Within the study of a defect (r²SCAN, against HSE06's band edges), the point defect F_i in Be3Si3B2N8 (#7) is found to have a defect formation energy for a midgap Fermi level, minimized over the allowed atomic chemical potentials of 5.87 eV and a F_i formation energy (E_F at midgap, elemental F reference) of 1.57 eV. The point defect Ag_i in anatase TiO2 (#141) was studied in the study of a defect (r²SCAN, against HSE06's band edges), where its defect formation energy for a midgap Fermi level, minimized over the allowed atomic chemical potentials equals 1.84 eV and its Ag_i formation energy (E_F at midgap, elemental Ag reference) equals 1.84 eV. The point defect Na_i in ZrMo2O8 (#15) was studied in the study of a defect (r²SCAN, against HSE06's band edges, with one trapped carrier's self-interaction removed), where its defect formation energy for a midgap Fermi level, minimized over the allowed atomic chemical potentials equals -0.77 eV and its interstitial formation energy at mid-gap (elemental reference) equals -3.82 eV. Within the study of a defect (r²SCAN, against HSE06's band edges, with one trapped carrier's self-interaction removed), the point defect H_i in Li2Ga2TiGeO8 (#19) is found to have a defect formation energy for a midgap Fermi level, minimized over the allowed atomic chemical potentials of 0.23 eV.